First-principles data

N<sub>2</sub>OSi<sub>2</sub> in #36, substitutional iron impurity at the silicon site by hybrid DFT (HSE06) => shortest Fe–O separation, defect charge -2 1.87 Å, displacement of Fe from the lattice site in charge state -2 0.17 Å
GaInO<sub>4</sub>Zn in #160, iron interstitial by DD-RSH-CAM (remark: the guest may have taken a host atom's site; this charge state isn't settled) => shortest Fe–O separation, defect charge +3 1.85 Å
MgO in Fm-3m, Fe on Mg's site by hybrid DFT (HSE06) => shortest Fe–O separation, defect charge +2 1.89 Å, displacement of Fe from the lattice site in charge state +2 0.00 Å, shortest Fe–O separation, defect charge +1 2.05 Å, displacement of Fe from the lattice site in charge state +1 0.00 Å, shortest Fe–O separation, defect charge 0 2.10 Å, displacement of Fe from the lattice site in charge state 0 0.00 Å
c-In<sub>2</sub>O<sub>3</sub>, iron interstitial by DFT (r2SCAN) => shortest Fe–O separation, defect charge +4 1.87 Å, shortest Fe–O separation, defect charge +3 1.93 Å, shortest Fe–O separation, defect charge +2 1.95 Å
t-O<sub>2</sub>Zr, iron interstitial by hybrid DFT (HSE06) => shortest Fe–O separation, defect charge +6 1.76 Å, shortest Fe–O separation, defect charge +5 1.83 Å, shortest Fe–O separation, defect charge +3 1.86 Å, shortest Fe–O separation, defect charge +2 1.97 Å, shortest Fe–O separation, defect charge +1 2.10 Å, shortest Fe–O separation, defect charge 0 2.07 Å
MgAl2O4 spinel in Fd-3m, Fe on Mg's site by DD-RSH-CAM => shortest Fe–O separation, defect charge +4 1.89 Å, displacement of Fe from the lattice site in charge state +4 0.02 Å, shortest Fe–O separation, defect charge +2 1.85 Å, displacement of Fe from the lattice site in charge state +2 0.19 Å, shortest Fe–O separation, defect charge +1 1.88 Å, displacement of Fe from the lattice site in charge state +1 0.00 Å
alpha-quartz O<sub>2</sub>Si in #154, substitutional iron impurity at the silicon site by hybrid DFT (HSE06) => shortest Fe–O separation, defect charge +1 1.69 Å, displacement of Fe from the lattice site in charge state +1 0.06 Å, shortest Fe–O separation, defect charge 0 1.73 Å, displacement of Fe from the lattice site in charge state 0 0.08 Å, shortest Fe–O separation, defect charge -1 1.83 Å, displacement of Fe from the lattice site in charge state -1 0.14 Å